Simulation summary

compound & symmetry & theory & result \\
\hline
Ga$_2$Pd$_2$HfMg & P$\bar{3}$m1 & r2SCAN & bulk resistivity times mean free path along the axis where the product is largest 11.9 ×10⁻¹⁶ Ω m² \\
ZnEuPH & P6$_3$mc & r2SCAN & bulk resistivity times mean free path along the axis where the product is largest 120 ×10⁻¹⁶ Ω m²; transport spin polarisation 62 % \\
Rh$_4$NiV$_5$ & Pmmm & r2SCAN & bulk resistivity times mean free path along the axis where the product is largest 20.0 ×10⁻¹⁶ Ω m² \\
Zn$_5$Ag$_6$ & C2/m & r2SCAN & bulk resistivity times mean free path along the axis where the product is largest 15.4 ×10⁻¹⁶ Ω m² \\
Hf6NbRh5 & Immm & r2SCAN & bulk resistivity times mean free path along the axis where the product is largest 17.6 ×10⁻¹⁶ Ω m² \\
Cu$_2$Ag$_3$Se$_4$ & P$\bar{1}$ & r2SCAN & bulk resistivity times mean free path along the axis where the product is largest 32.0 ×10⁻¹⁶ Ω m² \\
Bi$_4$PtRh$_3$ & P2/m & r2SCAN & bulk resistivity times mean free path along the axis where the product is largest 13.2 ×10⁻¹⁶ Ω m² \\
In$_3$AgRh$_2$Mg$_3$ & P$\bar{6}$2m & r2SCAN & bulk resistivity times mean free path along the axis where the product is largest 17.1 ×10⁻¹⁶ Ω m² \\
CuLa$_2$PN & P2$_1$/m & r2SCAN & bulk resistivity times mean free path along the axis where the product is largest 58.2 ×10⁻¹⁶ Ω m² \\
Sn$_2$Sc$_8$Te & C2/m & r2SCAN & bulk resistivity times mean free path along the axis where the product is largest 99.4 ×10⁻¹⁶ Ω m² \\
AgCu$_4$Sr$_2$As$_3$ & P$\bar{4}$m2 & r2SCAN & bulk resistivity times mean free path along the axis where the product is largest 77.6 ×10⁻¹⁶ Ω m² \\
Zn$_6$Au$_2$Pd & Immm & r2SCAN & bulk resistivity times mean free path along the axis where the product is largest 13.5 ×10⁻¹⁶ Ω m² \\
LaCuGa11 & C2/m & r2SCAN & bulk resistivity times mean free path along the axis where the product is largest 14.6 ×10⁻¹⁶ Ω m² \\
Sc$_6$Si$_2$SeS$_3$ & C2/m & r2SCAN & bulk resistivity times mean free path along the axis where the product is largest 25.4 ×10⁻¹⁶ Ω m² \\
Ga$_2$Ni$_8$B & Immm & r2SCAN & bulk resistivity times mean free path along the axis where the product is largest 20.4 ×10⁻¹⁶ Ω m² \\
PdNi$_3$LaB & P6/mmm & r2SCAN & bulk resistivity times mean free path along the axis where the product is largest 28.9 ×10⁻¹⁶ Ω m² \\